DFT results

a-In–Ga–Zn–O with cation ratio In:Ga:Zn = 3:1:1, H atom (of a hydroxyl; nearest O at 0.981 and 1.93 Å; its O has Ga at 1.96 Å (which has 6 O), In at 2.14 Å (5 O)) at an O vacancy holding two H (charge +2; as one H on metal and a hydroxyl; the missing O was bonded to 2 In and 1 Ga; nearest metals Ga at 1.7 Å, In at 2.3 Å, In at 2.9 Å, In at 3.3 Å and Zn at 3.4 Å) | HSE06 on r2SCAN geometries (remark: such values missed their lab check, which had only other elements; a learned potential made the glass; includes a lasting rearrangement of the glass) | quadrupole coupling C_Q of ²H 0.244 MHz | field-gradient asymmetry η 0.11
O$_2$ molecule at an interstitial site in amorphous InGaZnO with an In:Ga:Zn ratio of 1:2:1, mean across sites adjacent to voids | HISS + transition-state theory with r2SCAN prefactors (remark: a learned potential made the glass; not checked against measurements; it may sooner change its charge at most sites; a lower hop is often missed; one hop doesn't show how mobile it is) | log10 of the lowest-barrier hop's rate per second (charge 0, O2 moves to another place, at 100 °C) -15.0 | log10 of the lowest-barrier hop's rate per second (charge 0, O2 moves to another place, at 250 °C) -7.2 | log10 of the lowest-barrier hop's rate per second (charge 0, O2 moves to another place, at 400 °C) -2.8